Computed values

Compound; Symmetry; Case; Functional; net spin magnetization integrated over the cell [μ_B]; Maximum atom-resolved spin moment [μ_B]
orthorhombic Cs4HBr3; Cmmm, No. 65; tellurium incorporated on the bromine sublattice (Te_Br) (site 1 of 2), dopant: Te, 8.33%; GGA-PBEsol; 1; 0.538